formula & symmetry & theory & result \\
\hline
Li4BaSrTe4 & P-3m1, No. 164 & HSEsol & volume 29.1 Å³ per atom \\
HfFe4Si2 & P42/mnm, No. 136 & GGA-PBE & shear modulus 97 GPa; Young's modulus 246 GPa \\
GdSc3(BO3)4 & R32, No. 155 & r²SCAN & largest atomic moment 6.90 μB; magnetisation 0.38 T; lead of parallel spins over the best other order 0.0 meV per magnetic atom \\
Fe3Co3Ge2 & P-4m2, No. 115 & r²SCAN & net moment 1.40 μB per atom \\
Be3Ga2B2S9 & Cc & r²SCAN & energy of formation -0.83 eV per atom \\
NaLi2GaP2 & Pmc21, No. 26 & HSE06 & calculated least direct gap 1.45 eV \\
Mg3BN3 (magnesium boron nitride) & P-6m2, No. 187 & HSE06 & energy of formation -0.90 eV per atom \\
CsRbKP & F-43m, No. 216 & AFQMC on cohesion (against r2SCAN) & correction by AFQMC to the cohesive energy 0.03 eV per atom \\